Computed values

Task: estimate the B3LYP-D4/C-PCM with 12 explicit outer waters result for the [Fe(C2H7O7P2)(H2O)4]²⁺ complex in water (octahedral, sextet, ligand bound by 2 phosphoryl O, protonated at alcohol O and phosphoryl O ×3; ligand, in any protonation state: 1-hydroxyethane-1,1-diphosphonate).
Answer: mean bond length from Fe to the ligand's phosphoryl O 1.980 Å, mean bond length from Fe to water 2.061 Å, number of hydrogen bonds donated to the outer waters 11 and number of hydrogen bonds accepted from the outer waters 4